Computed values

Calculations on Sc₄NiPt (No. 11) with DFT-r2SCAN yield a formation energy of -0.69 eV atom⁻¹.
With r2SCAN+U, we obtain for TiTc₂O₆ (No. 162) a formation energy of -2.24 eV atom⁻¹.
Calculations on KRhTe₂ (No. 160) with DFT-r2SCAN yield a formation energy of -0.74 eV atom⁻¹.
With DFT-r2SCAN, we obtain for La₃CoN₅ (No. 140) a formation energy of -0.92 eV atom⁻¹.